Q: What does DFT-r2SCAN give for cubic rocksalt (B1) AlN with magnesium and molybdenum substituting 37.5% and 12.5% of the cations, respectively (zero external stress, random alloy modelled by one Al24Mg18Mo6N48 SQS) (remark: the same calculation in r2SCAN+rVV10 missed its lab check; an electronic state is unsure; a structure has almost no gap, so the k-mesh may be too coarse)?
A: The energy relative to the wurtzite phase is 35.8 meV per formula unit.

Q: What does BEEF-vdW on rev-vdW-DF2 geometries give for an ordered monolayer of the thiol C8H18S (R-SH → RS* + ½ H2, R = octyl) on bare β-Mo2N(001) (remark: not checked against measurements; r2SCAN+rVV10's magnetism here may be an artefact; the uncoated surface has a lower, rebuilt form; a small difference, which magnifies errors)?
A: The reaction energy per added molecule (on going from 3.69 to 5.54 per nm², negative if favourable) is -1.4 eV.

Q: What does HSE06 ΔSCF on r²SCAN+rVV10 geometries give for an N atom (bonded to 2 C and Si, and to Al of the surface; one of 2 alike) of intact adsorbed SiH2(NMe2)2 on pristine α-Al2O3(0001) (adsorbate coverage of 0.73 per nm²) (remark: not checked against measurements; partly dissociated, with a bond stretched by over 18%; a bond of the surface opens)?
A: The core-level N 1s binding-energy shift (relative to N bonded to 2 C and Si in gaseous SiH2(NMe2)2) is -0.24 eV.

Task: estimate the DFT-r2SCAN result for an O atom (bonded to 2 In and 1 Ga; 3.51 Å from the defect) at an O vacancy with one H 2.1 Å away (charge -1; as H on metal; the missing O was bonded to 1 Ga and 2 Zn; the metals nearest to the vacant site are Zn at 1.4 Å, Ga at 1.6 Å, Zn at 2.8 Å, Zn at 3.4 Å and Zn at 3.6 Å) in amorphous form of InGaZnO4 (remark: such values missed their lab check; a learned potential made the glass; metals trap two of the electrons, and in HSE06 such forms are almost never as stable as charge +1).
Answer: quadrupole coupling C_Q of ¹⁷O 5.39 MHz and field-gradient asymmetry η 0.22